{"compound": "orthorhombic VTaO4", "space_group": "Pmn2_1, no. 31", "method": "LDA", "remark": "doubtful: it includes the strain energy of another functional's geometry", "formation energy [eV per atom]": -3.10}
{"compound": "orthorhombic Pt2Fe5Os", "space_group": "Cmmm, no. 65", "method": "WC", "remark": "doubtful: it includes the strain energy of another functional's geometry", "formation energy [eV per atom]": 0.01}
{"compound": "rhombohedral ordered InP0.4As0.6", "space_group": "R3m, no. 160", "method": "PET-OMAD-S (machine-learned potential)", "formation energy [eV per atom]": -0.19}
{"compound": "rhombohedral InGaAsSb", "space_group": "R3m, no. 160", "method": "GGA-PBE", "remark": "doubtful: it includes the strain energy of another functional's geometry", "formation energy [eV per atom]": -0.18}
{"compound": "monoclinic FeLiS2", "space_group": "C2/m, no. 12", "method": "PET-OMat-S (machine-learned potential)", "remark": "not the ground state", "formation energy [eV per atom]": -0.69}
{"compound": "tetragonal ZrPbO2I2", "space_group": "P4mm, no. 99", "method": "GGA-PBE", "remark": "doubtful: it includes the strain energy of another functional's geometry", "formation energy [eV per atom]": -1.78}
{"compound": "monoclinic NiCoFe2", "space_group": "P2/m, no. 10", "method": "PET-OMat-S (machine-learned potential)", "formation energy [eV per atom]": 0.01}
{"compound": "tetragonal Zn4BeS5", "space_group": "I-4m2, no. 119", "method": "LAK", "remark": "doubtful: it includes the strain energy of another functional's geometry", "formation energy [eV per atom]": -1.11}
{"compound": "In5PAs4", "space_group": "R3m", "method": "GGA-PBEsol", "formation energy [eV per atom]": -0.19}
{"compound": "trigonal ordered In0.5Al0.5N", "space_group": "P3m1, no. 156", "method": "PET-OMat-S+D3(BJ) (machine-learned potential)", "formation energy [eV per atom]": -0.68}
{"compound": "trigonal ZrSeTe", "space_group": "P3m1, no. 156", "method": "PBE+D3(BJ)", "formation energy [eV per atom]": -1.11}
{"compound": "trigonal Ti3WSe5Te3", "space_group": "P3m1, no. 156", "method": "r²SCAN", "remark": "doubtful: it includes the strain energy of another functional's geometry", "formation energy [eV per atom]": -0.81}
{"compound": "rhombohedral ZnSnSeTe", "space_group": "R3m, no. 160", "method": "GGA-PBEsol", "formation energy [eV per atom]": -0.29}
{"compound": "rhombohedral Fe2BiTiO6", "space_group": "R3, no. 146", "method": "GGA-PBE", "formation energy [eV per atom]": -1.65}
{"compound": "BiFeO3", "space_group": "R3c", "method": "LAK", "remark": "not the ground state; doubtful", "formation energy [eV per atom]": -1.58}
{"compound": "rhombohedral AlGa2InS6", "space_group": "R3, no. 146", "method": "GGA-PBEsol", "formation energy [eV per atom]": -0.71}